formula, symmetry, case, functional, remark, result, lab value
ZnTe, F-43m, -, r²SCAN+D3(BJ)-ATM, -, ⟨ε_∞⟩ 7.831; zero-frequency electronic refractive index (directional average) 2.798; optical anisotropy Δn (n_e − n_o) 0.000, "electronic permittivity 7.3 (zincblende), refractive index 2.8 (zincblende, at 1030 nm)"
ScTaO4, "C2/c, No. 15", (001)-plane biaxial strain: -1.2%, GGA-PBEsol, -, frequency of the lowest Γ-point optical mode (negative values denote imaginary frequencies) 114.8 1/cm, -
Ta5Co, "Cmmm, No. 65", -, r²SCAN, -, cell volume per atom 16.8 Å³/atom, -
In2GaAlSbAs3, "P1, No. 1", -, HSE06, -, highest zone-center phonon frequency of the computed cell 345.4 1/cm; enthalpy of mixing ΔH_mix from the I-4 end members In2GaAlAs4 and In2GaAlSb4 16.09 meV per atom, -
Ge2Si2C, "R3m, No. 160", "+2.4% (0001) biaxial strain, out-of-plane dimension fixed", r²SCAN, -, frequency of the lowest Γ-point optical mode (negative values denote imaginary frequencies) 57.61 1/cm, -
YbHgSn, "P63mc, No. 186", (0001)-plane biaxial strain: +1%, GGA-PBEsol, doubtful, "near-Fermi-level density of states (DOS, window half-width ≈ 0.2 eV) 1.334 states/eV per atom", -
Fr6Te2SeS, "P3, No. 143", -, HSE06, -, frequency of the lowest Γ-point optical mode (negative values denote imaginary frequencies) 30.84 1/cm, -
Ca4CdAs, P4/mmm, -, r²SCAN, -, formation energy -0.63 eV atom⁻¹, -